At the r²SCAN+rVV10 level, K2AlP2S7 [C2/m] shows a shortest P–S bond length of 1.98 angstrom, a shortest Al–S bond length of 2.37 angstrom and a shortest K–S bond length of 3.18 angstrom.

At the r²SCAN+U level, Cs2SrU2O7 [I4/mmm] shows a shortest U–O bond length of 1.99 angstrom, a shortest Sr–O bond length of 2.87 angstrom and a shortest Cs–O bond length of 3.12 angstrom.

According to r2SCAN meta-GGA, LiMgScF6 [P42nm] has a shortest Mg–F bond length of 1.98 angstrom, a shortest Sc–F bond length of 2.02 angstrom and a shortest Li–F bond length of 2.03 angstrom.

According to r²SCAN+rVV10, Rb6AuBr2Cl3 [C2/m] has a shortest Rb–Cl bond length of 3.28 angstrom, a shortest Rb–Br bond length of 3.40 angstrom and a shortest Rb–Au bond length of 3.41 angstrom.

At the r2SCAN meta-GGA level, SiC [P4_2/mnm] shows a shortest Si–C bond length of 1.86 angstrom.

According to r2SCAN meta-GGA, Cd4SF6 [P4_2/nmc] has a shortest Cd–F bond length of 2.26 angstrom and a shortest Cd–S bond length of 2.46 angstrom.

At the r²SCAN+U level, LaCuNb2O7Cl [Pbam] shows a shortest Nb–O bond length of 1.77 angstrom, a shortest Cu–O bond length of 1.86 angstrom, a shortest Cu–Cl bond length of 2.38 angstrom and a shortest La–O bond length of 2.48 angstrom.

According to r2SCAN meta-GGA, Ca6ZnGa5 [Cmmm] has a shortest Ca–Ga bond length of 3.14 angstrom and a shortest Ca–Zn bond length of 3.16 angstrom.

At the r2SCAN meta-GGA level, SrLaSi4 [I-4m2] shows a NN Si–Si separation of 2.29 angstrom, a shortest La–Si bond length of 3.14 angstrom and a shortest Sr–Si bond length of 3.17 angstrom.

According to r2SCAN meta-GGA, ZrRuSi [Pnma] has a shortest Ru–Si bond length of 2.43 angstrom and a shortest Zr–Si bond length of 2.84 angstrom.

According to r²SCAN+U, Ba3GdFe2O9 [P3m1] has a shortest Fe–O bond length of 1.82 angstrom, a shortest Gd–O bond length of 2.17 angstrom and a shortest Ba–O bond length of 2.77 angstrom.

At the r2SCAN meta-GGA level, Sc2Mn3Si [P63/mmc] shows a NN Mn–Mn separation of 2.56 angstrom, a shortest Mn–Si bond length of 2.57 angstrom and a shortest Sc–Mn bond length of 2.99 angstrom.

At the r2SCAN meta-GGA level, Co5Ni [Cm] shows a NN Co–Co separation of 2.44 angstrom and a shortest Co–Ni bond length of 2.46 angstrom.

At the r2SCAN meta-GGA level, Ca3F7 [C2/m] shows a NN F–F separation of 2.13 angstrom and a shortest Ca–F bond length of 2.32 angstrom.

According to r2SCAN meta-GGA, SrHf4S8 [R-3m] has a shortest Hf–S bond length of 2.54 angstrom and a shortest Sr–S bond length of 2.96 angstrom.

At the r²SCAN+rVV10 level, RbSH [P2_1/m] shows a shortest H–S bond length of 1.35 angstrom and a shortest Rb–S bond length of 3.38 angstrom.